[BLYP] Co-Pd-Sn compound CoPdSn2 in P-3m1, (10-10) slab, 10.2-Å-thick slab (remark: doubtful: it includes the strain energy of another functional's geometry): E_surf = 0.7 J m⁻²
[TM] Cd4MgSeTe4 (010) surface in Cm, 9.1-Å-thick slab: ionization potential = 5.5 eV
[HSE06] Ca-Y-Rh-Sn compound CaYRh4Sn2 in P-6m2, (11-20) slab, 11.1-Å-thick slab (remark: doubtful: it includes the strain energy of another functional's geometry): E_surf = 1.3 J m⁻²
[HSEsol] YZnSn2 in P4/nmm, (100) surface, 6.5 Å film: theoretical band gap = 0.0 eV